Computed values

CNS2Y4 in P-3m1, point defect Vac_N^0, 32-atom cell, μ_i = μ_i(pure element) by DFT-LDA (remark: doubtful: it includes the strain energy of another functional's geometry) => formation energy 5.15 eV
Ag8Ca3Ga in Cm, point defect Ga_Ca^0 (next to 12 Ag and 4 Ca), 36-atom cell, μ_i = μ_i(pure element) by r²SCAN => formation energy 0.86 eV
CaGaInPd2 in P4/nmm, (100) facet, thickness t = 8.7 Å by GGA-PBEsol => surface energy 1.00 J/m²
CdS3SeZn3 in Cm by r²SCAN => hole mass (harmonic mean over directions) 0.436 m_e
F6LaNaSr in P3, point defect O_F (next to 8 F, 1 La, 1 Na and 2 Sr), 5.56% O substitution by HSE => lattice constant a 6.247 Å, lattice constant c 3.850 Å, mean distance from the doped site to its 12 nearest neighbours 2.799 Å, change in volume per atom 0.697 %
CaIrSn in P-62m, (10-10) facet, thickness t = 18.6 Å by HSE => density of states within about 0.2 eV of the Fermi level 0.317 states/eV per atom
BiLaNi in F-43m, (110) facet, thickness t = 7.0 Å by r²SCAN+rVV10 => surface energy 1.16 J/m²
Hf2SSe3 in P21/m, ultrathin sheet, 2 ML by TASK => ionization energy 6.14 eV
PtBr2I2 in P-1, neutral Br vacancy (site 2 of 2), 30-atom cell, from the pure elements by r²SCAN+D3(BJ) => formation energy 1.25 eV
C5MoTi4 in R-3m, point defect B_C (site 1 of 3), site fraction 1/20 by r²SCAN+SOC => substitution energy 1.30 eV
Al2B2CoMn2 in Cmmm, (100) facet, thickness t = 5.7 Å by GGA-PBEsol => magnetic moment 0.53 μB per atom
Hf5N8O4Zr3 in Imm2 by GGA-PBEsol (remark: doubtful: it relaxed to a cell whose proportions differ from the given one's by over 8%) => mean electronic relative permittivity 5.650, long-wavelength refractive index (mean over directions) 2.377